Calculated properties

We ran r2SCAN on LiZn3 (P63/mmc) and found that its density of electronic states g(E) within roughly 0.2 eV on either side of the Fermi level is 0.231 states/eV per atom.